Calculated properties

La4SnAsTe2 (space group P2/m); BEEF-vdW; density of states within about 0.2 eV of the Fermi level: 0.408 states/eV per atom
IrAgCoCu (space group P3m1); DFT (r2SCAN); density of states within about 0.2 eV of the Fermi level: 0.576 states/eV per atom; mean Fermi velocity: 4.979 10⁵ m/s; spin polarisation near the Fermi level: -44.02 %; largest spin moment on one atom: 2.084 μB